Calculated properties

With r²SCAN+D3(BJ), we obtain for Hf4Nb2C3N3 (P2/m) an electronic density of states near the Fermi level (within about 0.4 eV) of 0.267 states/eV per atom.
With HSE06+D3(BJ), we obtain for a neutral vacant Sn site (Va_{Sn}) (site 1 of 4) in Sn4S5Te3 (P3m1) (36-site supercell, all Δμ = 0 relative to the elemental phases) (remark: doubtful: it includes the strain energy of another functional's geometry) a formation energy E_f of 5.32 eV.
Calculations on a neutral vacant Bi site (Va_{Bi}) in Ti6InBi (Pm-3) (32-site supercell) with BEEF-vdW yield an electronic density of states near the Fermi level (within about 0.4 eV) of 1.609 states/eV per atom.
In experiments on undoped Sc2O3 (Ia-3), the band gap is 6.0 eV (approximate). With r2SCAN meta-GGA, we obtain for Fe substituting for Sc (site 3 of 3) in B-type Sc2O3 (C2/m) (1 in 12) a theoretical max. energy gap near EF of 1.832 eV and a theoretical energy of the lowest unoccupied state relative to the highest occupied state of 1.832 eV.
Calculations on ScZn4Ga2 (P2/m) with r²SCAN+D3(BJ)-ATM yield a cell volume per atom of 15.9 A^3/atom.
Calculations on a (110) film of TiRu2Ni3Al4 (about 8 Å thick) with MS-PBEl yield an electronic density of states near the Fermi level (within about 0.2 eV) of 0.557 states/eV per atom.
Calculations on a (110) slab of half-Heusler TiRhSb (F-43m) (4.3 Å thin film) with DFT-LDA (remark: doubtful: the gap is so narrow that the bands may be crossed or inverted) yield a theoretical minimum direct energy gap of 0.448 eV.
Calculations on neutral Br on the Sn site (Br_{Sn}) in Na2MnSnBr6 (R3) (40-site supercell, all Δμ = 0 relative to the elemental phases) with rVV10 (remark: doubtful: it includes the strain energy of another functional's geometry) yield a formation energy E_f of 2.41 eV.